Computed values

Q: What does CHGNet 0.3.0 (machine-learned potential) give for CoNiSi4 (P4/mmm) (remark: without LO-TO splitting)?
A: The highest Γ-point phonon frequency is 333 cm-1.